Simulation summary

Crystal, Space group, Functional, Reflectance (450 nm) [%], Reflectance (550 nm) [%], Reflectance (633 nm) [%], Reflectance (650 nm) [%]
BaCaZn intermetallic, P4/nmm, r2SCAN+rVV10, 52, 66, 68, 68
Y₅CSe₄, I4/m, r²SCAN, 24, 13, 15, 18
SrPt6B2, P6/mmm, r²SCAN, 53, 50, 50, 49
Ti₃AuZn₂ intermetallic, P4/mmm, r²SCAN, 51, 51, 52, 52
Ca2ScPt3Si4, P-4m2, r²SCAN, 51, 50, 55, 53
dicobalt germanide, P4/nmm, r²SCAN, 51, 57, 62, 62
BaYPd8B2, P6/mmm, r²SCAN, 49, 58, 57, 56
CoRhPd₂As₂ (cobalt rhodium palladium arsenide), P-4m2, r²SCAN, 45, 51, 54, 54
CsOsIrP₂ (cesium osmium iridium phosphide), I-4m2, r²SCAN, 42, 38, 37, 37
HfTi₂ intermetallic, Cmcm, r²SCAN, 58, 58, 61, 60
LaYRu intermetallic, P2₁/c, r²SCAN, 50, 49, 50, 50
CoCu intermetallic, R-3m, r²SCAN, 61, 70, 71, 72
CsCl-type neptunium monoarsenide, Pm-3m, r²SCAN, 40, 47, 43, 42
Ti₂NbRh intermetallic, P4/mmm, r²SCAN, 49, 56, 61, 62
Zr₃Au₅ intermetallic, P4/mmm, r²SCAN, 48, 48, 48, 49
Ni8Ru, I4/mmm, r²SCAN, 68, 68, 70, 70
Sr₃Ag₁₁ intermetallic, Immm, r²SCAN, 67, 72, 76, 76
Ni₂BiAs (nickel bismuth arsenide), Pbcm, r²SCAN, 48, 57, 64, 66
indium(II) telluride, Fm-3m, r2SCAN+rVV10, 59, 47, 29, 25
Hf₂Ni₂Ga intermetallic, P4/mbm, r²SCAN, 49, 51, 54, 55
Ba₂Pd₃AuGe₄ (barium palladium gold germanide), P-4m2, r²SCAN, 40, 59, 64, 65
Mg5Sn4Bi, P4/mmm, r²SCAN, 67, 69, 76, 77
YPt₇Si₂ (yttrium platinum silicide), I4/mmm, r²SCAN, 54, 53, 56, 56
Hf₂ZnAl intermetallic, Amm2, r²SCAN, 37, 45, 47, 47